First-principles data

a 5-layer stack of H-MoTe2 in AbA BcB CaC AbA BcB stacking, sites lettered from the bottom, anions in capitals; HSE06 on r²SCAN+rVV10 geometries (remark: not checked against measurements); site-averaged electrostatic potential difference φ_2 − φ_1 (layers indexed bottom to top) -43.7 mV; site-averaged electrostatic potential difference φ_3 − φ_2 (layers indexed bottom to top) -53.5 mV; site-averaged electrostatic potential difference φ_4 − φ_3 (layers indexed bottom to top) -53.7 mV; site-averaged electrostatic potential difference φ_5 − φ_4 (layers indexed bottom to top) -59.7 mV
5-layer stack of BN in Ab Bc Cb Ac Ca stacking, anion positions in capital letters, lowest atomic plane first; rev-vdW-DF2 with spin-orbit coupling (remark: not checked against measurements); site-averaged electrostatic potential difference φ_2 − φ_1 (layers indexed bottom to top) 160.9 mV; site-averaged electrostatic potential difference φ_3 − φ_2 (layers indexed bottom to top) 1.5 mV; site-averaged electrostatic potential difference φ_4 − φ_3 (layers indexed bottom to top) -137.7 mV; site-averaged electrostatic potential difference φ_5 − φ_4 (layers indexed bottom to top) -30.6 mV
parallel-stacked 6-layer WSe₂ with an AbA BcB AbA BcB AbA BcB sequence, anion positions in capital letters, lowest atomic plane first; r²SCAN+rVV10 (remark: not checked against measurements); site-averaged electrostatic potential difference φ_2 − φ_1 (layers indexed bottom to top) -39.0 mV; number of electrons transferred per unit area from layer 1 to layer 2 above it 1.37 ×10¹² cm⁻²; site-averaged electrostatic potential difference φ_3 − φ_2 (layers indexed bottom to top) 47.3 mV; number of electrons transferred per unit area from layer 2 to layer 3 above it -1.50 ×10¹² cm⁻²; site-averaged electrostatic potential difference φ_4 − φ_3 (layers indexed bottom to top) -47.1 mV; number of electrons transferred per unit area from layer 3 to layer 4 above it 1.51 ×10¹² cm⁻²
stack of α-In2Se3 (fourfold side down), α-In2Se3 (fourfold side down) and α-In2Se3 (fourfold side up) (bottom to top) in AbBcA BaAcB AcBbA stacking, anion positions in capital letters, lowest atomic plane first; r²SCAN+rVV10 (remark: not checked against measurements; rough, as the gap is nearly or fully closed); site-averaged electrostatic potential difference φ_2 − φ_1 (layers indexed bottom to top) -1128.0 mV; number of electrons transferred per unit area from layer 1 to layer 2 above it -5.59 ×10¹² cm⁻²; site-averaged electrostatic potential difference φ_3 − φ_2 (layers indexed bottom to top) 45.2 mV; number of electrons transferred per unit area from layer 2 to layer 3 above it -1.14 ×10¹² cm⁻²
4-layer MoSe₂ slab in the AbA CaC AbA BaB configuration, anion positions in capital letters, lowest atomic plane first; optB86b-vdW (remark: not checked against measurements); site-averaged electrostatic potential difference φ_2 − φ_1 (layers indexed bottom to top) 58.1 mV; site-averaged electrostatic potential difference φ_3 − φ_2 (layers indexed bottom to top) -49.5 mV; site-averaged electrostatic potential difference φ_4 − φ_3 (layers indexed bottom to top) -10.5 mV
3-layer stack of GaSe in AbbA BccB CbbC stacking, anion positions in capital letters, lowest atomic plane first; rev-vdW-DF2 (remark: not checked against measurements); site-averaged electrostatic potential difference φ_2 − φ_1 (layers indexed bottom to top) -14.8 mV; site-averaged electrostatic potential difference φ_3 − φ_2 (layers indexed bottom to top) -10.4 mV
a 5-layer stack of WS2 in AbA CaC BcB AbA BaB stacking, sites lettered from the bottom, anions in capitals; HSE06 on r²SCAN+rVV10 geometries (remark: not checked against measurements); site-averaged electrostatic potential difference φ_2 − φ_1 (layers indexed bottom to top) 54.8 mV; site-averaged electrostatic potential difference φ_3 − φ_2 (layers indexed bottom to top) 49.9 mV; site-averaged electrostatic potential difference φ_4 − φ_3 (layers indexed bottom to top) 49.0 mV; site-averaged electrostatic potential difference φ_5 − φ_4 (layers indexed bottom to top) -6.4 mV
4-layer stack of InSe in AbbA CaaC AccA CbbC stacking, anion positions in capital letters, lowest atomic plane first; optB86b-vdW (remark: not checked against measurements); site-averaged electrostatic potential difference φ_2 − φ_1 (layers indexed bottom to top) 27.8 mV; site-averaged electrostatic potential difference φ_3 − φ_2 (layers indexed bottom to top) 0.0 mV; site-averaged electrostatic potential difference φ_4 − φ_3 (layers indexed bottom to top) -27.7 mV
a 4-layer stack of MoS2 in AbA BaB AbA BaB stacking, sites lettered from the bottom, anions in capitals; rev-vdW-DF2 with spin-orbit coupling (remark: not checked against measurements); site-averaged electrostatic potential difference φ_2 − φ_1 (layers indexed bottom to top) 8.7 mV; site-averaged electrostatic potential difference φ_3 − φ_2 (layers indexed bottom to top) 0.0 mV; site-averaged electrostatic potential difference φ_4 − φ_3 (layers indexed bottom to top) -8.7 mV
4-layer stack of WSi2N4 in AbBcBbA BcCaCcB CaAbAaC AbBcBbA stacking, anion positions in capital letters, lowest atomic plane first; HSE06 on r²SCAN+rVV10 geometries (remark: not checked against measurements); site-averaged electrostatic potential difference φ_2 − φ_1 (layers indexed bottom to top) 131.1 mV; site-averaged electrostatic potential difference φ_3 − φ_2 (layers indexed bottom to top) 130.0 mV; site-averaged electrostatic potential difference φ_4 − φ_3 (layers indexed bottom to top) 123.6 mV
4-layer stack of MoSi2N4 in AbBcBbA BcCaCcB AbBcBbA BcCaCcB stacking, anion positions in capital letters, lowest atomic plane first; optB86b-vdW (remark: not checked against measurements); site-averaged electrostatic potential difference φ_2 − φ_1 (layers indexed bottom to top) 135.0 mV; site-averaged electrostatic potential difference φ_3 − φ_2 (layers indexed bottom to top) -132.0 mV; site-averaged electrostatic potential difference φ_4 − φ_3 (layers indexed bottom to top) 131.0 mV
stack of α-In2Se3-type In2S3 (fourfold side down), α-In2Se3-type In2S3 (fourfold side up) and α-In2Se3-type In2S3 (fourfold side up) (bottom to top) in AbBcA BaCcB CbAaC stacking, anion positions in capital letters, lowest atomic plane first; DFT (LDA) (remark: not checked against measurements; rough, as the gap is nearly or fully closed); site-averaged electrostatic potential difference φ_2 − φ_1 (layers indexed bottom to top) -70.1 mV; site-averaged electrostatic potential difference φ_3 − φ_2 (layers indexed bottom to top) 1214.5 mV
stack of α-In2Se3-type Ga2Se3 (fourfold side up), α-In2Se3-type Ga2Se3 (fourfold side down) and α-In2Se3-type Ga2Se3 (fourfold side down) (bottom to top) in AcBbA BcCaB CaAbC stacking, anion positions in capital letters, lowest atomic plane first; HSE06 on r²SCAN+rVV10 geometries (remark: not checked against measurements); site-averaged electrostatic potential difference φ_2 − φ_1 (layers indexed bottom to top) -6.9 mV; site-averaged electrostatic potential difference φ_3 − φ_2 (layers indexed bottom to top) -1283.8 mV